| crystal | symmetry | system | observed | theory | remark | γ_surf [J/m^2] |
|---|---|---|---|---|---|---|
| NaVCl6(1 1 -2) surface | C2/c | - | - | r²SCAN+rVV10 | perhaps lowered by a distortion | 0.19 |
| Ti3Ru3As2P(10-11) surface | P-62m | - | - | r²SCAN+rVV10 | - | 2.00 |
| LiYGe2Se4 | Cm | (110) surface | - | DFT-r2SCAN | - | 0.32 |
| Ga3OCl4(2 -1 0) surface | P-1 | - | - | r²SCAN+rVV10 | - | 0.15 |
| TaC | R-3m | (01-18) surface | TaC (phase not stated): mean surface energy 1.29 J/m² (1373 K) | DFT-r2SCAN | - | 2.89 |
| CuCdBS3 | Cc | (001) surface | - | r²SCAN+rVV10 | may be polar | 0.65 |
| orthorhombic perovskite LaInO3(0 0 1) surface | - | - | - | DFT-r2SCAN | - | 1.23 |
| Ti6HgB8C | R3m | (0001) surface | - | DFT-r2SCAN | - | 1.77 |
| WMo2Tc3Al(1 0 7) surface | P4/mmm | - | - | DFT-PBEsol | - | 3.00 |
| Na7SBr2(1 0 3) surface | P4/mmm | - | - | r²SCAN+rVV10 | - | 0.14 |
| Hg2WO4(0 1 0) surface | C2/c | - | - | DFT-r2SCAN | - | 0.23 |
| Ca8FeGe | P4/nmm | (109) surface | - | DFT-r2SCAN | - | 0.59 |
| TlAg3In2S6(0 0 1) surface | C222 | - | - | r²SCAN+rVV10 | - | 0.44 |
| CoRhP(2 1 0) surface | F-43m | no spin | - | DFT-r2SCAN | - | 2.08 |
| LiBa2C3F | P4/mbm | (111) surface | - | DFT-r2SCAN | - | 0.56 |
| Cs2TlP7(1 1 -1) surface | Cc | - | - | r²SCAN+rVV10 | - | 0.18 |
| Mo(3 2 1) surface | - | - | Mo (Im-3m): mean surface energy 1.96 J/m² (solid-vapor, at the melting point) | DFT-r2SCAN | - | 3.22 |
| In3BrCl3 | Pm-3m | (210) surface | - | r²SCAN+rVV10 | perhaps lowered by a distortion | 0.06 |
| AgCd3(0001) surface | P63/mmc | - | - | DFT-r2SCAN | - | 0.66 |
| Sn4O7F(0 1 1) surface | Imm2 | - | - | DFT-r2SCAN | - | 0.68 |
| cubic perovskite CsCdBr3(3 1 0) surface | Pm-3m | - | - | r²SCAN+rVV10 | - | 0.30 |
| YTa2O5N | P21 | (001) surface | - | DFT-r2SCAN | - | 1.24 |
| Fr2Si4O9(0 1 1) surface | P-1 | - | - | DFT-r2SCAN | - | 0.33 |
| InWO4(0 2 1) surface | C2/m | - | - | r²SCAN+U | perhaps lowered by a distortion | 0.87 |